Computed values

Calculations on Hf5P4 (space group I4/m) with PET-OMAD-S (machine-learned potential) yield an elastic constant C44 of 34.71 GPa, a Poisson's ratio (Hill) of 0.346, a longitudinal wave velocity of the polycrystalline aggregate of 4.258 km/s, a transverse elastic wave velocity in the polycrystal of 2.067 km/s and a θD^el of 252.9 K. With MS-PBEl, we obtain for Cu3Ni (space group P6_3/mmc) an E_form of 0.04 eV atom⁻¹. Calculations on ordered HgSe0.75S0.25 (space group Pm) with r2SCAN+D3(BJ) yield a cell volume per atom of 26.8 Å3/atom. With r²SCAN, we obtain for IrMn7 (space group Fm-3m) (uniaxial [001] strain of +1%) a DOS near EF (about ±0.2 eV) of 0.726 states/eV per atom, a spin polarisation in the vicinity of the Fermi level of -43.74 % and a highest spin moment of any atom of 3.800 Bohr magnetons. Calculations on CdTe (space group R-3m) with GLLB-SC yield a CBM effective mass of 0.15 m_0. In the lab, CdTe (zincblende, F-43m) shows an electron mass of 0.11 m_e (300 K). With PBEsol+D3, we obtain for CdSnCl6 (space group P312) a B0 of 43 GPa. With r²SCAN, we obtain for RuNi2Cu5 (space group C2/m) a theoretical E_gap of 0.00 eV. With HSE06, we obtain for Li2YScTe4 (space group P2/m) a theoretical E_gap of 1.44 eV. Calculations on C4H5AsO4S (space group P-1) with rVV10 yield a B0 of 13 GPa. Calculations on 15R-SiC (space group R3m) with M05 yield a theoretical Eg (direct) of 5.068 eV. As measured, SiC (3C, F-43m) has a smallest direct gap of 6.0 eV (298 K). With HSE06+D3, we obtain for C4H5N3Se (space group P-1) a cell volume per atom of 11.3 Å3/atom. With HSE06, we obtain for CrAsS4 (space group C2/m) (C2/m starting geometry (form 2)) (remark: doubtful: it includes the strain energy of another functional's geometry) an energy relative to the C2/m (form 1) phase of 60.41 meV per atom.